We ran r²SCAN on La4MgPt (F-43m) and found that its formation energy per atom is -0.52 eV per atom.
When LaRh (Cmcm) is calculated with r²SCAN, the formation energy per atom is -0.77 eV per atom. Experimentally, it has a formation enthalpy of -113 kJ/mol (298 K, high temperature calorimetry).
We ran r²SCAN on Sr2CuF6 (I4/mmm) and found that its formation energy per atom is -3.37 eV per atom.
We ran r2SCAN+rVV10 on Y5Sb4Te (Immm) and found that its formation energy per atom is -1.47 eV per atom.
When Li2Ca3MgSi2N6 (C2/m) is calculated with r²SCAN, the formation energy per atom is -1.23 eV per atom.
We ran r²SCAN on Cu2Al (P-3m1) and found that its formation energy per atom is -0.21 eV per atom. Measurements on Cu2Al (γ) find a formation enthalpy of -68.9 kJ/mol.
When Ac2NHTe (I-4m2) is calculated with r²SCAN, the formation energy per atom is -1.52 eV per atom.
When TaRh3 (R-3m) is calculated with r²SCAN, the formation energy per atom is -0.63 eV per atom.
When Cu2O(AsO4) (Pnnm) is calculated with r²SCAN, the formation energy per atom is -0.93 eV per atom.
When ZnAl2S4 (Pm) is calculated with r²SCAN, the formation energy per atom is -1.14 eV per atom.
When MgTiRhZn (F-43m) is calculated with r²SCAN, the formation energy per atom is -0.44 eV per atom.
When AgBiCuF6 (C2/c) is calculated with r²SCAN, the formation energy per atom is -1.94 eV per atom.